formula	space group	case	functional	computed Eg [eV]
MgHg2Te3	Cc	(010) surface, 20.6 Å film	DFT-HSE06	1.34
Ca2Al3(100)	Fdd2	5.1 Å slab	DFT (LDA)	0.00
In2Ga2B4AsP7	P1	-	r2SCANh	1.09
LiBaSb	P4/nmm	-	TPSSh	0.73